DFT results

rutile tin dioxide, Ir$_\text{Sn}$, net spin 2 μB at charge +1 and 1 μB at charge 0 | r²SCAN + one-dimensional multiphonon theory with HSE06 coupling (remark: other routes probably dominate; depends on where the coupling is taken; such values missed their lab check badly, and real capture can be far faster) | direct nonradiative multiphonon hole capture cross section at T = 300 K, initial charge state 0 7.4e-20 cm²